- titanium palladium antimonide Ti6PdSb (space group Pm-3, #200): HSE06 hybrid DFT bulk modulus 139 GPa
- In4TeSe2S (space group P2/m): PET-MAD-S 1.6+D3(BJ) (machine-learned potential) bulk modulus 28 GPa
- rubidium potassium calcium hydride RbKCaH4 (space group I4mm, #107): PET-OMAD-S (machine-learned potential) bulk modulus 19 GPa
- CaAuCuGe2 (space group I-4m2): DFT (PBEsol) bulk modulus 86 GPa
- palladium tin sulfide PdSnS (space group Pca21, #29): PET-MAD-S 1.6 (machine-learned potential) bulk modulus 99 GPa
- ordered Cd0.75Hg0.25S (space group Amm2, #38): PET-OMat-S (machine-learned potential) bulk modulus 52 GPa
- potassium lithium rhodium fluoride K2LiRhF6 (space group Fm-3m, #225): DFT (PBEsol) bulk modulus 53 GPa
- Se2TeZn3 (space group F222, #22): DFT (PBEsol) bulk modulus 60 GPa
- Y3Ag2Al intermetallic (space group P-3m1, #164): PET-OMat-S (machine-learned potential) bulk modulus 63 GPa
- SrCa4Mg (space group P4/mmm): PET-MAD-S 1.6 (machine-learned potential) bulk modulus 17 GPa
- Fe3Pt2Ni5 intermetallic (space group P4/mmm, #123): DFT (PBEsol) bulk modulus 228 GPa
- Mn2FeAl3 intermetallic (space group P4/mmm, #123): DFT (PBEsol) bulk modulus 166 GPa
- Pd3In intermetallic (space group Pmmn, #59): PET-OMat-S (machine-learned potential) bulk modulus 140 GPa
- strontium zirconium manganese oxide Sr2ZrMnO6 (space group Fm-3m, #225): MACE-MPA-0 (machine-learned potential) (remark: not the ground state) bulk modulus 148 GPa
- Na2HgF4 (space group C2/m): SevenNet-0 (machine-learned potential) bulk modulus 39 GPa
- TaNb2Mo13 (space group P4/mmm): DFT (PBEsol) bulk modulus 265 GPa
- Cl2HgO2Pb2 (space group C2/m, #12): r2SCAN meta-GGA bulk modulus 31 GPa
- scandium cobalt iron germanide ScCoFeGe2 (space group I-4m2, #119): DFT (PBEsol) bulk modulus 152 GPa
- delafossite copper scandium oxide (space group R-3m, #166): DFT (PBEsol) bulk modulus 149 GPa
- barium zinc nickel oxide Ba3ZnNi2O6 (space group C2, #5): rigid-ion Morse (force field) bulk modulus 75 GPa
- CoNiPtCu4 intermetallic (space group C2/c, #15): MACE-MPA-0 (machine-learned potential) bulk modulus 159 GPa
- Ru3Co2Ni intermetallic (space group P3m1, #156): DFT (PBEsol) bulk modulus 276 GPa
- PdNiSn intermetallic (space group P21/m, #11): PET-OMat-S (machine-learned potential) bulk modulus 126 GPa
- LaZnAl (space group C2/m): HSE06 hybrid DFT bulk modulus 56 GPa